Calculations on thenardite-type Cd2SiO4 (temp. 300 K) with r2SCAN yield a cubic forces at classical thermal displacements percent of harmonic of 15, a four phonon percent of heat carrying phonons scattering of 10 and a tunnelling percent of conductivity of 10.

With r2SCAN, we obtain for monoclinic silver gallium sulfide Ag2GaS3 (Cc, #9) (temp. 300 K) a cubic forces at classical thermal displacements percent of harmonic of 25, a four phonon percent of heat carrying phonons scattering of 23 and a tunnelling percent of conductivity of 9.